First-principles data

crystal, symmetry, case, method, remark, result
Ga1 Ti3 Zn2, "P4/mmm, No. 123", ε_biax = -0.75% in the (001) plane, PET-OMat-S (machine-learned potential), -, volume 16 Å³ per atom
Pt1 Se6 Sn2, "P-31m, No. 162", -, r²SCAN, doubtful: it includes the strain energy of another functional's geometry, formation energy -0.5 eV per atom